First-principles data

r2SCAN meta-GGA predicts that RhTi4S8 (C2/m) has a magnetization M of 0.0 μB/atom.